Calculated properties

Calculations on the (010) surface plane of TiNb2HfO8 in Cmm2 (10.1 Å thick film) with r²SCAN (remark: doubtful: the cells may differ in a second way, such as a distortion that only some of them made, so their differences needn't come from the stated change) yield a γ_surf of 0.9 J m⁻².
With PET-OMat-S+D3(BJ) (machine-learned potential), we obtain for the (11-20) surface plane of O3-sodium cobalt oxide (8.7 Å thick film) a γ_surf of 1.6 J m⁻².